Computed values

Compound & Space group & System & Functional & Remark & Result & lab value \\
\hline
Ca₂LaNbO₆ & I4/m, tetragonal & - & HSE06 & - & theoretical band gap 4.5 eV & - \\
Pd₂AuZn₃ & P4/mmm, tetragonal & 2.5 GPa & r2SCAN & - & lowest optical phonon at the zone centre (negative if imaginary) 62.95 cm⁻¹ & - \\
La₂S₂HF & P6̄m2, hexagonal & - & SevenNet-l3i5 (machine-learned potential) & - & energy of formation -2.3 eV per atom & - \\
Hg₃ZnS₃Te & R3m, rhombohedral & - & HSE06 & - & theoretical band gap 0.7 eV & - \\
HfGaAl & Imma, orthorhombic & - & PET-OMat-S (machine-learned potential) & - & bulk modulus 118 GPa & - \\
Ga₃N₂As & I4̄m2, tetragonal & - & HSE06 & - & theoretical band gap 0.0 eV & - \\
FrK3Br4 & Cmmm & - & PET-MAD-S 1.6 (machine-learned potential) & - & shear modulus (Hill average) 7.31 GPa; Young's modulus (Hill average) 18.35 GPa; Poisson's ratio (Hill average) 0.255; longitudinal speed of sound in a polycrystal 2.565 km/s; transverse speed of sound in a polycrystal 1.472 km/s; elastic Debye temperature 141.7 K & - \\
LiPd₂Cu₉ & P3̄m1, trigonal & - & PET-OMat-S (machine-learned potential) & without LO-TO splitting & top optical phonon 399 cm⁻¹ & - \\
ordered BBr₀.₅I₂.₅ & Pm, monoclinic & - & HSE06+BSE & - & binding energy of the lowest direct exciton 2.228 eV; energy of the lowest bright exciton 2.859 eV & - \\
Yb4AgPt3Sb4 & P-43m & - & r2SCAN & - & energy of formation -1.0 eV per atom & - \\
BaCo2B2 & I4/mmm & - & PBEsol & - & resistivity at 300 K 24 μΩ cm & - \\
L12 Fe₃Ga & Pm3̄m, cubic & [001]–[110] shear strain: +3% & r2SCAN+SOC & - & density of states within about 0.2 eV of the Fermi level 0.414 states/eV per atom; largest spin moment on one atom 2.552 μB; largest orbital moment on one atom, in size 0.048 μB & unstrained Fe3Ga (Fm-3m): ordered moment = 1.5 μB (for Fe, 298 K, site A) \\